Computed values

| compound | case | functional | remark | isotropic ⁵⁵Mn hyperfine coupling a [MHz] | axial ⁵⁵Mn hyperfine coupling b (A∥ = a + 2b) [MHz] |
|---|---|---|---|---|---|
| wurtzite gallium nitride | Mn–Sc complex (Mn_Ga–Sc_Ga), charge +2, spin 1, about Cs symmetry, nucleus: Mn with 4 N at 1.78 to 1.81 Å, part of the defect and with the most spin | r²SCAN on HSE06 geometries | transition-metal guests' couplings missed their lab check; the orbital term is left out, and may be large | -57.6 | -5.68 |
| ZB gallium arsenide | substitutional Mn impurity at the Ga site (Mn_Ga), charge -1, spin 5/2, about Td symmetry, nucleus: Mn with 4 As at 2.51 Å, part of the defect and with the most spin | HSE06 | transition-metal guests' couplings missed their lab check; the orbital term is left out, and may be large | -67.5 | 0.00 |